Within HSE06 on r²SCAN geometries, Si3Ge (space group P-4m2) in which B replaces 1.04% of the Si atoms (3.8×10²⁰ cm⁻³) (ordered alloy, periodic array of neutral dopants, site beside 4 Si, at the undoped r2SCAN lattice, site symmetry -42m, no spin-orbit coupling) (remark: this method missed its lab check; another form is close in energy, and other methods may prefer it) is found to have a c-axis optical mass m*_opt (undoped host, rigid bands, same hole concentration) of 0.329 m_0 and an optical mass for E ⊥ c in the rigid-band model of the undoped crystal at matched hole density of 0.333 m_0.
Within RPBE on r²SCAN+rVV10 geometries, polar o-phase (Pca21) ZrO2(001) with WSi2(110) top and bottom contacts shorted together (8 cation planes thick, tetragonal WSi2 strained to fit the film, abrupt single-domain model, polarization counted from cubic fluorite) (remark: the same calculation in HSE06 missed its lab check; the electrode is strained by up to 7.2%) is found to have an electron Schottky barrier height with polarization pointing away from the interface of 1.04 eV, an EC − EF at the interface that the polarisation points towards of 2.07 eV and a hole barrier Φh at the interface with positive bound polarization charge of 1.89 eV.
An O atom (bonded to 1 In, 2 Ga and 1 Zn; 3.37 Å from the defect) at an O vacancy (charge +2; the missing O was bonded to 3 In and 1 Ga; nearest metals In at 2.4 Å, In at 2.5 Å, In at 2.5 Å, Ga at 2.5 Å and Ga at 3.2 Å) in amorphous In-Ga-Zn-O (In:Ga:Zn = 1:4:1) was studied in r²SCAN (remark: not checked against measurements; a learned potential made the glass; includes a lasting rearrangement of the glass; without the cell's charged background, about 0.2 eV higher per unit of positive charge; with the core hole its sign may differ), where its ΔEB(O 1s, initial state) with respect to the pristine-film O average equals 0.07 eV and its initial-state chemical shift of the O 1s XPS binding energy from the same atom's defect-free value equals -0.16 eV.
Within LDA, anatase TiO2 with 1 In for Ti and 1 interstitial H in 16 formula units (lowest arrangement found, stress-free, space group Pm, the ideal anatase cell's axes a ≤ b) (remark: not checked against measurements; the cell is polar, so this may be a frozen ferroelectric's response; includes local shifts around the defects) is found to have an ionic dipole moment per unit volume from formal charges of 1.5 μC/cm².
Within PBEsol on HSE06 geometries, vanadium replacing silicon paired with phosphorus replacing silicon in 4H-CSi in P63mc, no. 186 (4H polytype, charge +1, spin 1/2, on the quasi-cubic site of Si and the quasi-cubic site of Si, about C1 symmetry, nucleus: Si with 4 C at 1.88 to 1.90 Å, 3.13 Å from the atom with the most spin, mean of 2 alike) (remark: the isotropic part lacks core polarization) is found to have an A_iso(²⁹Si) of -25.2 MHz and a ²⁹Si dipolar hyperfine coupling T (A∥ = a_iso + 2T) of -1.19 MHz.
Within r²SCAN with HSE06 band edges, the P_i defect in CN4Si2 in Aea2, no. 41 (with chemical potentials relative to the elements of -1.09 eV for P) (remark: a lower state may be missing; the host itself is unstable; the chemical potentials are unsure; not checked against measurements) is found to have a formation energy at the VBM for charge state +1 of 2.35 eV, a formation energy at the VBM for charge state 0 of 4.51 eV, a formation energy at the VBM for charge state -1 of 7.30 eV, a formation energy at the VBM for charge state -2 of 11.82 eV and a formation energy for EF in the middle of the band gap of 4.41 eV.
hydrogen interstitial (H_i) in amorphous Sn-Zn oxide with Sn:Zn = 1:1 (155-atom sample no. 2, Fermi level at the conduction band minimum, against ½H2) was studied in HSE06 (remark: a learned potential made the glass; not checked against measurements; includes a lasting rearrangement of the glass), where its minimum formation energy across sites in the -1 charge state (O–H configuration with two electrons trapped nearby) equals -0.18 eV.
O vacancy in amorphous In–Ga–Zn–O with a cation ratio In:Ga:Zn of 5:1:3 (168-atom sample no. 2) was studied in HSE06 (relaxed in HSE06) (remark: a learned potential made the glass; not checked against measurements; the RPA puts such levels lower in energy), where its E_CBM − ε(+2/0), each charge state in its own ground-state site equals -0.54 eV.
Within HSE06+rVV10 on r²SCAN+rVV10 geometries, Cd single atom + 2 V_S2 (adjacent columns) in free-standing 1H-WS2 monolayer (where it lands, in a periodic sheet of 77 atoms) is found to have an E_HOMO vs. vacuum level on the side with the atom of -5.48 eV and a LUMO energy referenced to vacuum at the atom-bearing face of -4.43 eV.
charge-compensated Zn-doped tetragonal ZrO2 (P42/nmc) with Zn on 3.12% of cation sites and vacancies on 1.56% of O sites (clamped to the polar phase's (111) plane at -2% biaxial strain, in its own lowest orientation, one quasi-random Zr31ZnO63 cell) was studied in r²SCAN (remark: the same calculation in r2SCAN+rVV10 missed its lab check), where its relative energy with respect to the ferroelectric Pca2_1 film equals -1.3 meV per formula unit.
Within rev-vdW-DF2, a bilayer of GaSe-type GaInS2 (S-Ga-In-S from the bottom) on GaSe in AbbA CbbC stacking (sites lettered from the bottom, anions in capitals, strained to a common lattice) (remark: not checked against measurements) is found to have a valence band maximum with respect to the top-surface vacuum level of -6.164 eV and a conduction band edge with respect to the vacuum level above the slab of -4.961 eV.
a shorted capacitor of polar (Pca21) ZrO2 (001) between Mo(110) electrodes (8 cation planes thick, bcc Mo strained to fit the film, abrupt single-domain model, polarization counted from cubic fluorite, with 1 O removed for each outermost cation at its top interface, polarized away from the top interface, planes counted from the interface that the polarization points away from) was studied in r²SCAN+rVV10 (remark: not checked against measurements), where its average cation charge from Bader analysis in cation layer 1 equals 2.14 e, its average cation charge from Bader analysis in cation layer 2 equals 2.67 e, its average cation charge from Bader analysis in cation layer 3 equals 2.68 e, its average cation charge from Bader analysis in cation layer 4 equals 2.68 e, its average cation charge from Bader analysis in cation layer 5 equals 2.68 e and its average cation charge from Bader analysis in cation layer 6 equals 2.68 e.
Within r²SCAN+rVV10, Pca2_1 Hf0.5Zr0.5O2:(Al,Gd) with 3.12% Al and 3.12% Gd on the cation sublattice and 1.56% charge-compensating V_O on the O sublattice (stress-free, one quasi-random Hf15Zr15AlGdO63 cell) is found to have a density ρ of 8.054 g/cm^3 and an effective frequency of the polar lattice vibrations of 301 cm^-1.
the reaction 5 Ti(N(CH3)2)4(g) + 3 SiH3N(CH3)2(g) → Ti5Si3(s) + 23 CH3NCH2(g) + 16 H2(g) was studied in ωB97M-V with measured sublimation enthalpies and rev-vdW-DF2's formation energy of the solid (remark: this method missed its lab check), where its reaction enthalpy ΔH at T = 298 K equals 24.29 eV.
Within r²SCAN, Al on Y's site in cubic Y2O3 in Ia-3 (charge +1, C1 but nearly C2 symmetry, atom: the defect's Al, with 4 O as neighbours) is found to have an Einstein wavenumber ν̃_E in the stiffest direction with the remaining atoms held fixed of 438 cm^-1, an Einstein wavenumber along the intermediate principal axis (all other atoms fixed) of 405 cm^-1 and a ν̃_E (softest axis, all other atoms fixed) of 395 cm^-1.
One Ne atom in amorphous La2Si2O7 (at one cell's bottleneck, in a ring of 2 La, 3 Si and 5 O atoms, centred 0.88 Å from the nearest atom of the undisturbed glass, closest contact Ne to Si 2.48 Å) was studied in r²SCAN on r²SCAN+rVV10 geometries (remark: not checked against measurements; a learned potential made the glass; bonds of the glass change), where its bottleneck energy of the easiest permeation path through the glass, relative to the permeant in vacuum equals 1.46 eV and its activation energy for diffusion, from the most stable site to the top of the easiest path through the glass equals 1.45 eV.
Within DD-PBE0 on HSE06 geometries, the Li_Al–Ga_Al center in AlN (charge -1, spin 1/2, about Cs symmetry, nucleus: Al with 4 N at 1.87 to 1.91 Å, 1.88 Å from the atom with the most spin, mean of 2 alike) is found to have a ²⁷Al quadrupolar coupling constant of 5.43 MHz and a Voronoi spin population of the atom of -0.002 electrons.
substitutional Rh at a site 5.4 Å below the Cu(100) surface was studied in BEEF-vdW on rescaled rev-vdW-DF2 geometries (remark: the same calculation in rev-vdW-DF2 missed its lab check on pure metals), where its reaction energy ΔE for host + Rh(s) → Rh-substituted host + Cu(s) equals -0.08 eV.
Interstitial K in zinc-blende InSb in F-43m (with the pure elements as reservoirs) was studied in r²SCAN+rVV10 with HSE06 band edges (remark: an unsure finite-size correction; a lower state may be missing; not checked against measurements), where its formation energy for EF in the middle of the band gap equals -0.17 eV and its favored charge state for the Fermi level at the gap center equals 1 e.
The S_Ge–Al_Ge center in Ge (at the measured lattice, charge 0, spin 1/2, about C3v symmetry) was studied in DD-PBE0 on HSE06 geometries (remark: the cell is far too small for this state; sensitive to the k-mesh), where its net spin magnetization summed over all Al sites equals 0.01 electrons, its net spin magnetization summed over all Ge sites equals 0.93 electrons and its net spin magnetization summed over all S sites equals 0.05 electrons.
An ordered monolayer of the carboxylic acid C19H38O2 (R-COOH → RCOO* + ½ H2, R = octadecyl) on adsorbate-free θ-phase TaN(0001) with Ta as the top layer (4.48 molecules per nm², 1 per cell) was studied in optB88-vdW on rev-vdW-DF2 geometries (remark: not checked against measurements; noisy by about 0.05 eV), where its φ (uncoated substrate) equals 5.27 eV.
The Cu_i–C_O center in sapphire (Al2O3) (charge 0, spin 1/2, about C1 symmetry, nucleus: C with 4 Al at 1.90 to 1.99 Å and 1 Cu at 1.91 Å, part of the defect, 1.91 Å from the atom with the most spin) was studied in PBEsol on HSE06 geometries, where its A_iso(¹³C) equals 9.70 MHz, its axial component b of the carbon-13 hyperfine tensor (A∥ = a + 2b) equals 31.2 MHz and its Voronoi spin population of the atom equals 0.323 electrons.
An ordered monolayer of the phosphonic acid C12H11O3P (R-PO(OH)2 → RPO3H* + ½ H2, R = biphenyl-4-yl) on bare Ta(110) (4.35 molecules per nm², 2 per cell) was studied in BEEF-vdW on rev-vdW-DF2 geometries (remark: this kind of calculation missed its lab check; such changes were mostly too negative), where its work function shift relative to the uncoated surface equals -2.41 eV.
Within r²SCAN, Be in P63/mmc (in shear on (10-10) along [-12-10], other stresses relaxed) is found to have a strain normal to the shear plane at 14.9% shear strain of 2.9 %, a strain normal to the shear plane at 16.2% shear strain of 3.4 % and a strain normal to the shear plane at 17.5% shear strain of 3.8 %.